Calculated properties

According to r2SCAN meta-GGA, intermetallic SrPt2Zn2 (P4/nmm) has an imaginary dielectric function ε2 (interband only) at 3 eV of 10 and an imaginary dielectric function ε2 (interband only) at 5 eV of 4.6.

According to r2SCAN meta-GGA, intermetallic Sc3Hg4Cd (R-3m) has an imaginary dielectric function ε2 (interband only) at 3 eV of 13 and an imaginary dielectric function ε2 (interband only) at 5 eV of 5.0.

According to r2SCAN meta-GGA, V2MoRu (P4/mmm) has an imaginary dielectric function ε2 (interband only) at 0.5 eV of 61, an imaginary dielectric function ε2 (interband only) at 0.75 eV of 110, an imaginary dielectric function ε2 (interband only) at 1 eV of 73, an imaginary dielectric function ε2 (interband only) at 1.25 eV of 47, an imaginary dielectric function ε2 (interband only) at 1.5 eV of 40 and an imaginary dielectric function ε2 (interband only) at 2 eV of 34.

According to r2SCAN meta-GGA, intermetallic Sc2Pd5Zn (Pbam) has an imaginary dielectric function ε2 (interband only) at 3 eV of 17 and an imaginary dielectric function ε2 (interband only) at 5 eV of 8.2.

According to r2SCAN meta-GGA, intermetallic Ti5Mn4Ru (P4/mmm) has an imaginary dielectric function ε2 (interband only) at 0.5 eV of 53, an imaginary dielectric function ε2 (interband only) at 0.75 eV of 42, an imaginary dielectric function ε2 (interband only) at 1 eV of 32, an imaginary dielectric function ε2 (interband only) at 1.25 eV of 23, an imaginary dielectric function ε2 (interband only) at 1.5 eV of 20 and an imaginary dielectric function ε2 (interband only) at 2 eV of 18.

At the r2SCAN meta-GGA level, intermetallic Nb6MoRh (I4/mmm) shows an imaginary dielectric function ε2 (interband only) at 3 eV of 21 and an imaginary dielectric function ε2 (interband only) at 5 eV of 15.

According to r2SCAN meta-GGA, LaHfRh2 (Cmcm) has an imaginary dielectric function ε2 (interband only) at 3 eV of 14 and an imaginary dielectric function ε2 (interband only) at 5 eV of 11.

According to r2SCAN meta-GGA, Ca3Ga2 (C2/c) has an imaginary dielectric function ε2 (interband only) at 0.5 eV of 34, an imaginary dielectric function ε2 (interband only) at 0.75 eV of 31, an imaginary dielectric function ε2 (interband only) at 1 eV of 23, an imaginary dielectric function ε2 (interband only) at 1.25 eV of 30, an imaginary dielectric function ε2 (interband only) at 1.5 eV of 31 and an imaginary dielectric function ε2 (interband only) at 2 eV of 13.

According to r²SCAN+rVV10, Ba4Sb2N (I4/mmm) has an imaginary dielectric function ε2 (interband only) at 3 eV of 6.6 and an imaginary dielectric function ε2 (interband only) at 5 eV of 8.2.

At the r2SCAN meta-GGA level, the palladium copper germanide Pd4Cu3Ge2 (C2/m) shows an imaginary dielectric function ε2 (interband only) at 0.5 eV of 56, an imaginary dielectric function ε2 (interband only) at 0.75 eV of 46, an imaginary dielectric function ε2 (interband only) at 1 eV of 30, an imaginary dielectric function ε2 (interband only) at 1.25 eV of 20, an imaginary dielectric function ε2 (interband only) at 1.5 eV of 16 and an imaginary dielectric function ε2 (interband only) at 2 eV of 9.9.

According to r²SCAN+rVV10, the barium yttrium selenide Ba2YSe3 (P-3m1) has an imaginary dielectric function ε2 (interband only) at 3 eV of 0.61 and an imaginary dielectric function ε2 (interband only) at 5 eV of 5.8.

According to r2SCAN meta-GGA, Sc2RuSnC (P4/mmm) has an imaginary dielectric function ε2 (interband only) at 3 eV of 15 and an imaginary dielectric function ε2 (interband only) at 5 eV of 8.8.